Zr (P6_3/mmc, No. 194), Au_Zr at the prismatic ⟨a⟩ edge dislocation, b = 1/3⟨11-20⟩, ξ ∥ [0001], gliding on (1-100), periodic images of the defect 10.2 Å apart along the line | RPBE on PBEsol geometries (remark: the same calculation in r2SCAN missed its lab check in other metals) | binding energy to the dislocation (positive = attractive) 0.78 eV
CSi (F-43m, No. 216), substitutional N on the C site at the Si-core 90° Shockley partial, Burgers vector 1/6⟨112⟩, line along ⟨110⟩, glide plane (111), core structure: glide set, with the double-period reconstruction, one defect per 12.3 Å of line | HSE06 on r2SCAN geometries (remark: the same calculation in r2SCAN missed its lab check in Si) | binding energy to the dislocation (positive = attractive) at a Fermi level 0.64 eV above the VBM 0.37 eV | binding energy to the dislocation (positive = attractive) at a Fermi level 2.23 eV above the VBM 0.37 eV
AsGa (F-43m, No. 216), substitutional Cu on the Ga site at the Ga-core vacancy-type Frank partial, b = 1/3⟨111⟩, line direction ⟨110⟩, stacking fault on (111), lowest-energy core structure found, one defect per 16.0 Å of dislocation line | dielectric-dependent r2SCAN hybrid on r2SCAN geometries (remark: the same calculation in r2SCAN missed its lab check in Si) | defect–dislocation interaction energy at EF = Eg/2 above the VBM, attraction counted as positive, charge 0 at the core and -2 in bulk 0.92 eV
Si (Fd-3m), interstitial Ge at the perfect 60° dislocation, Burgers vector 1/2⟨110⟩, line along ⟨110⟩, glide plane (111), core structure: glide set, with a 5/7 ring and its core atoms paired along the line, one defect per 15.4 Å of line | r²SCAN (remark: this method missed its lab check) | binding energy to the dislocation (positive = attractive) at a Fermi level 0.21 eV above the VBM 2.10 eV | binding energy to the dislocation (positive = attractive) at a Fermi level 0.34 eV above the VBM 2.36 eV